Computed values

formula  theory  remark  upper-terrace surface diffusion activation energy, hop mechanism [eV]  downhill hopping barrier across the step, from the upper edge [eV]  Ehrlich–Schwoebel barrier for hopping (step-descent saddle energy minus terrace saddle energy) [eV]  downhill exchange barrier at the step, from the upper edge [eV]  Schwoebel barrier for exchange at the step edge (descent saddle less terrace saddle) [eV]
a single Rh adatom at a B step (with a triangular microfacet) of Al(111)  GGA-PBEsol  the same calculation in r2SCAN+rVV10 missed its lab check on barriers; the adatom is metastable, as it's lower once it enters or rearranges the surface  0.193  0.502  0.498  0.006  0.003